Calculated properties

[GGA-PBEsol] NaAlPH (No. 186), under 5 GPa: ε(0) = 9.2
[HSE] CaZn2In (No. 123) (remark: without LO-TO splitting): ω_max(Γ) = 206 1/cm
[GGA-PBEsol] LuSc3O6 (R-3): elastic stiffness coefficient c33 = 203.2 GPa, elastic stiffness coefficient c44 = 63.41 GPa, ν_VRH = 0.268, polycrystalline longitudinal sound velocity = 6.952 km s⁻¹, vt (polycrystal) = 3.911 km s⁻¹, θD from elastic constants = 554.1 K
[rev-vdW-DF2] Sr2AlGa3S4Se4 (No. 6) (remark: doubtful: it includes the strain energy of another functional's geometry): mixing enthalpy with respect to Cccm SrGa2S2Se2 and Cccm SrAl2S2Se2 = 0.712 meV/atom